We ran r2SCAN meta-GGA on tetragonal SrPtGa$_{6}$ in P4/mmm and found that its density of states within about 0.4 eV of the Fermi level is 0.270 states/eV per atom.
When the (010) facet of orthorhombic Hf$_{3}$NbCN$_{2}$ in Imm2 (11.3 Å thin film) is calculated with vdW-DF-cx, the density of states within about 0.2 eV of the Fermi level is 0.484 states/eV per atom.
We ran GGA-PBEsol on the (11$\bar{2}$0) facet of rhombohedral ordered Ba$_{0.8}$Ca$_{0.2}$Te in R$\bar{3}$m (7.2 Å thin film) and found that its electron affinity is 2.75 eV.
We ran GGA-PBEsol on the (0001) facet of hexagonal Fr$_{2}$RbSb in P6$_{3}$/mmc (6.0 Å thin film) and found that its surface energy is 0.12 J/m².
We ran GGA-PBEsol on the (11$\bar{2}$0) facet of rhombohedral ordered MgSe$_{0.5}$Te$_{0.5}$ in R3m (10.9 Å thin film) and found that its electron affinity is 3.53 eV.
When monoclinic CsInBr$_{2}$ in C2/c is calculated with GGA-PBEsol, the volume is 40.7 Å³ per atom.
When a $\mathrm{Ge_{Si}}$ center (site 4 of 7) in tetragonal Si$_{6}$C in I$\bar{4}$m2 (4.17% Ge doping) is calculated with HSE06 hybrid DFT, the density of states within about 0.4 eV of the Fermi level is 0.021 states/eV per atom.
We ran GGA-PBEsol on Pb substituting for Mo (site 2 of 2) in Zn3Mo2O9 in P21/m (1 in 4) (remark: doubtful: the moment doesn't fit the electron count, so bands are partly filled on this k-mesh) and found that its net spin moment of the cell is 1.257 μB and its largest spin moment on one atom is 0.230 μB.
When trigonal Y$_{2}$ZrZn$_{3}$ in P$\bar{3}$m1 is calculated with GGA-PBEsol, the density of states within about 0.2 eV of the Fermi level is 1.044 states/eV per atom, the shear modulus (Hill average) is 34.85 GPa, the Young's modulus (Hill average) is 91.18 GPa, the elastic constant C11 is 140.3 GPa, the elastic constant C12 is 55.91 GPa and the elastic constant C13 is 43.50 GPa.
We ran MS1 on tetragonal Mn$_{2}$Cu$_{2}$N in P4/mmm (remark: doubtful: it includes the strain energy of another functional's geometry) and found that its energy of mixing from Cu4N and Mn4N in the Pm-3m structure is 0.639 meV/atom.
We ran MS-B86bl on the (100) facet of tetragonal LuCo$_{2}$Ge$_{2}$ in I4/mmm (7.7 Å thin film) (remark: doubtful: it includes the strain energy of another functional's geometry) and found that its surface energy is 2.00 J/m².
When monoclinic Zr$_{2}$NiCu in P2$_{1}$/m is calculated with r2SCAN+rVV10, the density of states within about 0.2 eV of the Fermi level is 0.698 states/eV per atom.